MgPt$_2$Si (space group I4/mmm) (on the lattice of MgPt2Ga) was studied in AM05+SOC, where its DOS within ~0.2 eV of E$_F$ equals 0.700 states/eV per atom and its average v$_F$ equals 3.862 10⁵ m/s.